r2SCAN+D3(BJ) gives aluminium chloride (AlCl3) (space group R-3) (at 3 GPa) a cell length a of 5.801 Å, a c-axis lattice parameter of 16.46 Å, a density ρ of 2.769 g/cm3 and a ⟨d_NN⟩ of 2.300 Å. Experimentally, AlCl3 (D015, C2/m) at ambient pressure has a density of 2.44 g/cm³.
DFT-r2SCAN gives ordered Mg0.5Cd0.5PtIn (space group P-4m2) (biaxially strained by -2% in the (001) plane) a cell length a of 4.413 Å, a c-axis lattice parameter of 6.490 Å, a density ρ of 9.938 g/cm3, a ⟨d_NN⟩ of 2.731 Å, a shortest Cd nearest-neighbour distance of 2.763 Å and a maximum first-shell Cd–neighbour separation r_max of 2.763 Å.
DFT-r2SCAN gives MnCuN (space group P4/nmm) (at 12 GPa) a cell length a of 2.817 Å, a c-axis lattice parameter of 7.217 Å, a density ρ of 7.683 g/cm3, a ⟨d_NN⟩ of 1.970 Å and an avg. NN distance at the Mn site (5 neighbors) of 2.020 Å.
DFT-r2SCAN gives Mg2Cd4TeSSe4 (space group C2/m) (-2.25% biaxial strain in the (001) plane) a cell length a of 6.786 Å, a lattice parameter b of 11.75 Å, a c-axis lattice parameter of 7.009 Å, a density ρ of 6.113 g/cm3, a ⟨d_NN⟩ of 2.730 Å and a shortest Se nearest-neighbour distance of 2.729 Å.